DFT results

DFT-PBEsol predicts that Al substituting for Ge in Mg4Ir2GeSi [P-6m2] (1 in 4) has a DOS near EF (about ±0.4 eV) of 0.323 states/eV per atom.
vdW-DF-cx predicts that a CrIrNi(010) slab [P21/m] (thickness t = 10.4 Å) (remark: doubtful: it includes the strain energy of another functional's geometry) has a surface energy σ of 3.2 J/m^2.